Relaxed structures from a DFT study of Cd on Zn's site at the perfect screw dislocation in ZnTe (F-43m)

They can include metastable forms and reference structures, such as a clean host or a free molecule. Learned potentials proposed many of the starting structures, and made any amorphous part.

Carriers that the clean core traps (288 Te and 288 Zn atoms, charge -1, net moment 0.9 μB), relaxed in r2SCAN:
576
Lattice="22.9788 -21.1906 2.1604 22.2197 21.1906 -2.162 0 0 17.2967" pbc="T T T"
Zn 32.447 11.059 -1.02
Te 14.893 10.087 -0.879
Zn 14.905 7.436 -0.758
Te 29.929 10.226 -0.795
Zn 17.393 10.962 -0.704
Te 17.394 13.606 -0.708
Zn 27.395 14.603 -0.67
Te 19.932 6.571 -0.567
Te 27.435 6.683 -0.586
Te 22.414 10.137 -0.606
Zn 24.902 11.052 -0.631
Te 24.902 13.7 -0.585
Zn 19.88 14.515 -0.582
Zn 22.415 7.49 -0.53
Zn 19.956 3.924 -0.368
Zn 27.441 4.044 -0.407
Te 19.862 17.16 -0.44
Zn 22.337 18.08 -0.393
Te 24.979 3.105 -0.308
Te 22.248 20.723 -0.108
Zn 36.579 0.316 -0.035
Zn 25.078 0.469 0.042
Te 22.625 -0.471 0.061
Te 30.056 -0.401 0.123
Zn 17.654 0.374 0.069
Te 15.213 -0.557 0.183
Zn 22.717 -3.112 0.342
Te 6.103 3.156 0.323
Te 27.766 -3.932 0.447
Zn 38.761 3.882 0.516
Zn 15.236 -3.17 0.578
Zn 30.282 -3.075 0.57
Zn 8.556 4.098 0.616
Te 36.284 2.953 0.748
Te 8.594 6.722 0.752
Te 32.828 -7.483 0.863
Zn 12.747 -6.661 0.971
Te 12.743 -4.032 0.982
Zn 33.715 7.534 1.034
Te 11.115 10.149 1.02
Zn 35.35 -6.66 1.144
Te 35.349 -4.023 1.128
Zn 11.128 7.5 1.122
Te 33.71 10.175 1.112
Te 10.224 -7.483 1.25
Zn 13.632 10.982 1.25
Te 13.691 2.939 1.425
Te 16.161 6.53 1.445
Te 31.189 6.74 1.36
Zn 28.664 11.099 1.391
Zn 16.134 14.474 1.446
Zn 37.849 -3.178 1.539
Zn 7.668 -3.077 1.54
Zn 31.149 4.116 1.485
Te 18.657 10.081 1.473
Te 26.17 10.194 1.522
Te 28.67 13.745 1.464
Zn 16.169 3.865 1.65
Te 23.685 6.628 1.643
Zn 18.654 7.431 1.569
Zn 26.167 7.548 1.578
Zn 21.144 10.996 1.551
Te 21.145 13.645 1.576
Zn 23.631 14.559 1.591
Te 5.155 -3.936 1.657
Te 23.61 17.207 1.743
Te 21.24 3.053 1.83
Te 28.706 3.159 1.769
Zn 23.709 3.984 1.831
Te 37.854 -0.575 2.043
Te 7.43 -0.411 1.953
Zn 40.284 0.374 2.077
Zn 2.482 0.471 2.062
Te 26.344 -0.427 2.235
Zn 21.368 0.419 2.193
Zn 28.785 0.542 2.239
Te 18.914 -0.514 2.255
Zn 13.828 0.324 2.254
Zn 24.084 -17.207 2.439
Zn 9.696 0.696 2.426
Te 21.613 -18.135 2.454
Te 23.989 -3.984 2.527
Zn 18.973 -3.154 2.544
Zn 4.837 4.04 2.502
Te 24.062 -14.562 2.627
Zn 26.475 -3.072 2.57
Te 40.081 3 2.599
Zn 19.037 -13.749 2.712
Zn 26.547 -13.645 2.687
Te 26.549 -10.999 2.747
Zn 21.524 -10.19 2.723
Te 21.522 -7.542 2.696
Zn 24.012 -6.632 2.68
Te 16.498 -4.065 2.729
Te 16.542 -14.648 2.848
Te 19.033 -11.099 2.802
Te 29.052 -7.448 2.807
Zn 16.509 -6.701 2.834
Te 31.581 -3.916 2.803
Te 9.867 3.258 2.805
Zn 29.046 -10.096 2.879
Zn 14.013 -10.199 3.035
Zn 31.566 -6.574 2.983
Te 34.252 -0.489 2.999
Zn 35.043 3.931 3.022
Te 14.007 -7.559 3.099
Te 34.99 6.587 3.12
Zn 11.503 -3.078 3.176
Te 36.607 -7.565 3.341
Zn 34.109 -3.082 3.27
Te 12.39 6.582 3.339
Zn 32.444 11.067 3.316
Te 14.891 10.083 3.445
Zn 8.963 -6.571 3.459
Te 11.636 -0.49 3.465
Zn 12.438 3.928 3.476
Zn 29.915 7.595 3.545
Te 29.926 10.232 3.532
Te 8.973 -3.916 3.632
Te 32.466 3.255 3.605
Zn 14.903 7.433 3.566
Zn 17.395 10.948 3.618
Te 17.4 13.589 3.611
Te 39.107 -4.082 3.708
Te 27.432 6.683 3.74
Te 22.411 10.139 3.719
Zn 24.9 11.052 3.692
Te 24.9 13.7 3.739
Zn 19.882 14.509 3.742
Zn 27.393 14.604 3.655
Te 19.929 6.573 3.758
Zn 22.413 7.491 3.793
Zn 41.577 -3.158 3.897
Zn 3.873 -3.07 3.86
Te 17.482 2.998 3.875
Zn 27.438 4.043 3.92
Te 19.869 17.153 3.881
Zn 22.341 18.078 3.929
Zn 32.293 0.695 4.01
Te 24.977 3.105 4.016
Zn 19.954 3.925 3.955
Te 41.533 -0.519 4.207
Te 3.739 -0.426 4.185
Zn 6.176 0.542 4.172
Te 22.254 20.72 4.22
Zn 36.402 0.316 4.272
Zn 43.98 0.42 4.252
Te 22.627 -0.47 4.382
Zn 17.653 0.374 4.391
Zn 25.082 0.469 4.361
Te 15.212 -0.558 4.507
Te 30.026 -0.411 4.462
Te 25.351 -18.085 4.576
Te 6.102 3.155 4.649
Zn 20.334 -17.262 4.658
Te 20.238 -4.031 4.718
Zn 22.717 -3.112 4.666
Te 20.309 -14.614 4.848
Zn 22.795 -13.699 4.803
Te 27.756 -3.939 4.773
Zn 38.768 3.863 4.831
Te 27.812 -14.512 4.85
Te 22.79 -11.052 4.88
Zn 25.282 -10.14 4.902
Te 25.28 -7.493 4.857
Zn 20.258 -6.675 4.857
Zn 27.775 -6.591 4.942
Zn 15.236 -3.17 4.902
Zn 30.269 -3.077 4.893
Zn 8.556 4.096 4.941
Zn 17.772 -10.224 4.983
Te 17.769 -7.58 4.983
Zn 15.284 -13.75 5.052
Zn 30.301 -13.608 5.051
Te 30.309 -10.969 5.065
Te 36.281 2.946 5.075
Te 8.593 6.721 5.077
Te 15.27 -11.101 5.163
Te 32.826 -7.488 5.188
Zn 32.828 -10.137 5.302
Zn 12.747 -6.66 5.298
Te 12.743 -4.031 5.307
Zn 33.727 7.498 5.337
Te 11.114 10.146 5.345
Zn 11.127 7.497 5.447
Te 33.713 10.149 5.428
Zn 35.349 -6.667 5.471
Te 35.349 -4.035 5.458
Te 10.223 -7.478 5.579
Zn 13.631 10.979 5.575
Te 13.691 2.939 5.749
Te 31.192 6.731 5.677
Zn 28.66 11.102 5.717
Zn 31.158 4.106 5.792
Te 16.161 6.529 5.769
Te 18.654 10.084 5.803
Te 26.168 10.195 5.847
Te 28.668 13.748 5.79
Zn 16.137 14.456 5.759
Zn 37.846 -3.185 5.859
Zn 7.666 -3.077 5.865
Zn 18.653 7.433 5.897
Zn 26.163 7.549 5.902
Zn 21.142 10.997 5.877
Te 21.143 13.645 5.904
Zn 23.629 14.559 5.917
Te 5.154 -3.936 5.983
Zn 16.17 3.865 5.975
Te 23.682 6.628 5.967
Te 28.707 3.159 6.092
Te 23.606 17.207 6.07
Te 21.236 3.052 6.153
Zn 23.704 3.983 6.153
Te 37.821 -0.578 6.288
Te 7.429 -0.411 6.279
Zn 40.256 0.365 6.392
Zn 2.485 0.47 6.388
Zn 21.365 0.418 6.513
Te 18.912 -0.516 6.578
Te 26.33 -0.429 6.563
Zn 13.829 0.324 6.579
Zn 28.766 0.543 6.568
Te 21.613 -18.137 6.783
Zn 24.083 -17.207 6.765
Zn 9.695 0.695 6.753
Zn 4.835 4.039 6.827
Te 23.985 -3.986 6.853
Zn 18.971 -3.155 6.868
Zn 26.47 -3.074 6.895
Te 40.067 2.991 6.93
Te 24.062 -14.563 6.953
Zn 19.032 -13.755 7.036
Zn 26.547 -13.646 7.012
Zn 21.522 -10.194 7.047
Te 21.52 -7.545 7.021
Zn 24.009 -6.634 7.005
Te 19.031 -11.104 7.127
Te 26.548 -11 7.072
Te 29.049 -7.451 7.131
Te 16.497 -4.068 7.053
Te 31.576 -3.918 7.123
Te 9.868 3.258 7.13
Te 16.539 -14.662 7.17
Zn 29.044 -10.097 7.203
Zn 16.507 -6.704 7.158
Zn 31.563 -6.574 7.304
Zn 14.01 -10.206 7.359
Te 14.005 -7.565 7.423
Te 34.26 -0.497 7.367
Zn 35.043 3.918 7.361
Te 34.991 6.577 7.443
Zn 11.503 -3.078 7.501
Zn 34.107 -3.092 7.595
Zn 32.448 11.054 7.632
Te 36.606 -7.571 7.668
Te 12.391 6.583 7.664
Zn 8.961 -6.569 7.786
Te 11.637 -0.49 7.79
Zn 12.44 3.928 7.801
Te 14.892 10.084 7.771
Te 32.459 3.256 7.924
Zn 14.905 7.434 7.891
Zn 29.915 7.593 7.859
Te 29.926 10.229 7.852
Zn 17.393 10.96 7.948
Te 17.392 13.602 7.946
Te 39.123 -4.108 8.004
Te 8.972 -3.914 7.958
Te 22.411 10.138 8.044
Zn 24.899 11.052 8.018
Zn 27.392 14.604 7.98
Te 19.93 6.572 8.084
Te 27.431 6.684 8.061
Zn 22.413 7.49 8.119
Te 24.899 13.7 8.065
Zn 19.877 14.514 8.068
Zn 41.579 -3.16 8.213
Zn 3.87 -3.071 8.186
Te 17.482 2.997 8.2
Zn 27.431 4.044 8.236
Te 19.858 17.158 8.21
Zn 32.29 0.699 8.335
Te 24.97 3.105 8.337
Zn 19.955 3.924 8.281
Zn 22.332 18.078 8.256
Te 41.517 -0.526 8.519
Te 3.738 -0.426 8.512
Zn 6.175 0.541 8.498
Te 22.243 20.72 8.54
Zn 36.473 0.233 8.598
Zn 43.961 0.413 8.569
Te 22.615 -0.473 8.705
Zn 17.654 0.373 8.716
Zn 25.065 0.469 8.682
Te 15.213 -0.559 8.831
Te 30.021 -0.408 8.784
Te 25.348 -18.087 8.903
Zn 20.321 -17.271 8.985
Te 20.234 -4.034 9.042
Zn 22.712 -3.115 8.991
Te 6.103 3.155 8.973
Zn 22.79 -13.703 9.128
Te 27.755 -3.939 9.097
Te 20.304 -14.62 9.172
Te 27.811 -14.512 9.176
Te 22.788 -11.055 9.204
Zn 25.279 -10.143 9.227
Te 25.279 -7.495 9.182
Zn 20.255 -6.678 9.182
Zn 15.235 -3.171 9.226
Zn 30.268 -3.074 9.213
Zn 38.743 3.856 9.166
Zn 17.769 -10.229 9.307
Te 17.767 -7.584 9.307
Zn 27.775 -6.591 9.266
Zn 8.556 4.098 9.265
Zn 15.283 -13.759 9.374
Zn 30.3 -13.609 9.376
Te 30.307 -10.97 9.389
Te 36.272 2.908 9.408
Te 8.594 6.722 9.401
Te 15.269 -11.108 9.486
Te 32.824 -7.49 9.51
Zn 32.827 -10.138 9.625
Zn 12.746 -6.663 9.621
Te 12.743 -4.034 9.631
Zn 33.727 7.495 9.657
Te 11.116 10.15 9.668
Zn 35.344 -6.662 9.793
Te 35.362 -4.036 9.774
Zn 11.128 7.5 9.771
Te 33.713 10.146 9.75
Te 10.224 -7.487 9.9
Zn 13.633 10.983 9.899
Te 31.188 6.737 9.996
Zn 28.662 11.1 10.039
Zn 37.881 -3.166 10.125
Te 13.692 2.939 10.074
Zn 31.139 4.117 10.097
Te 16.162 6.53 10.094
Te 18.655 10.085 10.127
Te 28.669 13.746 10.113
Zn 16.134 14.488 10.098
Zn 7.665 -3.076 10.19
Zn 18.654 7.435 10.221
Zn 26.166 7.548 10.226
Te 26.169 10.194 10.171
Zn 21.143 10.998 10.202
Te 21.142 13.646 10.228
Zn 23.628 14.56 10.242
Te 5.153 -3.936 10.308
Zn 16.171 3.866 10.3
Te 23.684 6.628 10.292
Te 28.694 3.16 10.409
Te 23.605 17.208 10.393
Te 21.238 3.052 10.479
Zn 23.707 3.983 10.479
Te 7.429 -0.41 10.604
Te 37.777 -0.643 10.652
Zn 40.178 0.309 10.692
Zn 2.477 0.469 10.711
Zn 21.365 0.417 10.842
Te 18.911 -0.516 10.904
Te 26.311 -0.433 10.881
Zn 13.829 0.324 10.903
Zn 28.739 0.543 10.876
Te 21.601 -18.143 11.11
Zn 24.072 -17.211 11.091
Zn 9.696 0.696 11.077
Zn 4.836 4.04 11.149
Te 23.981 -3.99 11.177
Zn 18.97 -3.156 11.194
Zn 26.466 -3.078 11.218
Te 24.058 -14.566 11.278
Zn 26.543 -13.646 11.337
Te 21.517 -7.549 11.345
Zn 24.006 -6.638 11.329
Te 40.044 2.96 11.254
Zn 19.026 -13.761 11.36
Te 26.548 -11 11.397
Zn 21.518 -10.197 11.371
Te 16.496 -4.069 11.377
Te 31.59 -3.906 11.441
Te 16.534 -14.668 11.496
Te 19.027 -11.109 11.451
Zn 29.046 -10.094 11.527
Te 29.054 -7.446 11.455
Zn 16.506 -6.706 11.482
Te 9.869 3.258 11.454
Zn 31.57 -6.565 11.625
Zn 14.01 -10.21 11.682
Te 14.005 -7.568 11.747
Te 34.318 -0.444 11.709
Zn 35.01 3.894 11.652
Zn 11.503 -3.079 11.824
Te 34.981 6.563 11.764
Zn 34.122 -3.052 11.888
Te 36.611 -7.566 11.988
Te 12.392 6.584 11.988
Zn 32.447 11.058 11.952
Zn 8.962 -6.572 12.106
Te 11.638 -0.49 12.113
Zn 12.44 3.929 12.124
Te 14.893 10.086 12.095
Te 32.429 3.243 12.223
Zn 14.905 7.435 12.215
Zn 29.917 7.592 12.185
Te 29.928 10.229 12.177
Te 39.103 -4.072 12.348
Te 8.973 -3.916 12.28
Zn 17.393 10.962 12.272
Zn 24.901 11.052 12.342
Te 17.395 13.605 12.27
Zn 27.394 14.603 12.304
Te 19.931 6.572 12.408
Te 27.433 6.683 12.386
Zn 22.414 7.49 12.443
Te 22.413 10.138 12.368
Te 24.9 13.7 12.388
Zn 19.879 14.514 12.393
Zn 41.567 -3.16 12.549
Zn 3.869 -3.071 12.51
Zn 32.218 0.67 12.511
Te 17.483 2.998 12.524
Te 19.862 17.159 12.535
Zn 19.956 3.925 12.606
Zn 27.436 4.043 12.563
Zn 22.336 18.08 12.58
Te 24.975 3.104 12.665
Te 41.506 -0.516 12.832
Te 3.735 -0.426 12.835
Zn 6.173 0.542 12.822
Zn 43.957 0.414 12.892
Te 22.242 20.722 12.863
Te 22.62 -0.473 13.033
Zn 17.654 0.373 13.042
Zn 25.073 0.468 13.014
Te 29.984 -0.419 13.092
Te 25.349 -18.087 13.224
Te 15.213 -0.558 13.156
Zn 20.294 -17.283 13.311
Zn 22.714 -3.115 13.316
Te 6.104 3.156 13.296
Te 20.235 -4.034 13.367
Te 27.753 -3.944 13.42
Te 20.295 -14.63 13.496
Te 27.812 -14.511 13.499
Zn 22.782 -13.709 13.452
Te 22.785 -11.059 13.528
Te 25.277 -7.497 13.505
Zn 20.254 -6.679 13.506
Zn 30.264 -3.079 13.523
Zn 38.746 3.831 13.483
Zn 17.766 -10.232 13.631
Zn 25.277 -10.146 13.55
Te 17.766 -7.587 13.632
Zn 27.773 -6.595 13.589
Zn 15.235 -3.17 13.55
Zn 8.557 4.099 13.589
Zn 15.273 -13.765 13.695
Zn 30.301 -13.605 13.699
Te 30.311 -10.966 13.713
Te 8.595 6.723 13.724
Te 15.265 -11.113 13.811
Te 32.83 -7.48 13.834
Zn 35.67 0.392 13.771
Te 36.184 3.031 13.82
Zn 32.83 -10.131 13.948
Zn 12.747 -6.662 13.944
Te 12.743 -4.033 13.954
Zn 33.727 7.504 13.974
Te 11.116 10.152 13.992
Zn 35.354 -6.666 14.114
Te 35.368 -4.026 14.077
Zn 11.129 7.502 14.094
Te 33.712 10.154 14.071
Te 10.224 -7.485 14.222
Zn 13.633 10.985 14.223
Te 31.194 6.733 14.32
Te 13.691 2.94 14.398
Zn 31.153 4.109 14.422
Te 16.162 6.53 14.418
Zn 28.664 11.099 14.364
Te 28.67 13.745 14.437
Zn 16.133 14.489 14.416
Zn 37.854 -3.153 14.499
Zn 7.666 -3.077 14.513
Zn 18.654 7.434 14.544
Te 18.656 10.085 14.45
Te 26.171 10.194 14.495
Zn 21.144 10.997 14.526
Te 5.154 -3.936 14.631
Zn 16.171 3.866 14.623
Te 23.686 6.628 14.616
Zn 26.167 7.548 14.551
Te 21.145 13.646 14.552
Zn 23.631 14.56 14.565
Te 28.707 3.16 14.738
Te 23.607 17.208 14.717
Te 21.24 3.052 14.803
Zn 23.709 3.983 14.805
Te 7.429 -0.41 14.926
Te 37.841 -0.541 14.962
Zn 40.284 0.403 15.022
Zn 2.477 0.47 15.034
Te 18.913 -0.515 15.229
Te 26.331 -0.429 15.213
Zn 13.829 0.325 15.227
Zn 21.367 0.418 15.166
Zn 28.766 0.547 15.219
Te 21.607 -18.14 15.426
Zn 24.078 -17.209 15.41
Zn 9.695 0.696 15.4
Te 23.986 -3.988 15.501
Zn 18.971 -3.155 15.517
Zn 26.472 -3.074 15.543
Zn 4.836 4.04 15.473
Te 24.06 -14.564 15.6
Te 40.074 3.01 15.579
Zn 19.016 -13.767 15.681
Zn 26.546 -13.645 15.66
Te 26.55 -10.998 15.72
Zn 21.516 -10.199 15.694
Te 21.518 -7.549 15.669
Zn 24.008 -6.636 15.653
Te 16.497 -4.067 15.701
Te 16.519 -14.682 15.819
Te 19.024 -11.113 15.774
Te 29.056 -7.444 15.779
Zn 16.507 -6.703 15.805
Te 31.586 -3.904 15.766
Te 9.868 3.259 15.778
Zn 29.047 -10.093 15.852
Zn 14.01 -10.204 16.004
Zn 31.571 -6.567 15.952
Zn 35.023 4.023 16.041
Te 14.005 -7.563 16.07
Zn 11.504 -3.079 16.148
Te 34.328 -0.474 16.08
Te 34.98 6.652 16.118
Zn 34.129 -3.123 16.198
Te 36.61 -7.561 16.314
Te 12.391 6.584 16.311
Zn 8.963 -6.572 16.43
Te 11.636 -0.49 16.437
Zn 12.439 3.93 16.449
Zn 29.921 7.588 16.511
Te 8.974 -3.916 16.603
Te 32.457 3.303 16.576
Te 39.103 -4.063 16.679
Zn 3.871 -3.071 16.833
Te 17.483 2.998 16.848
Zn 41.577 -3.153 16.868
Zn 32.29 0.759 16.933
Zn 6.174 0.542 17.144
Te 41.515 -0.511 17.167
Te 3.736 -0.426 17.157
Zn 43.969 0.42 17.219
Te 25.35 -18.086 17.547
Zn 20.333 -17.258 17.626
Te 20.239 -4.03 17.69
Te 20.305 -14.612 17.817
Te 27.812 -14.511 17.822
Zn 22.793 -13.698 17.774
Te 25.283 -7.49 17.828
Zn 20.258 -6.675 17.829
Te 22.79 -11.051 17.851
Zn 25.282 -10.139 17.874
Zn 27.779 -6.586 17.913
Zn 15.289 -13.742 18.023
Zn 30.301 -13.606 18.023
Te 30.31 -10.967 18.037
Zn 17.774 -10.221 17.954
Te 17.77 -7.578 17.955
Te 15.273 -11.094 18.134
Zn 32.83 -10.134 18.273
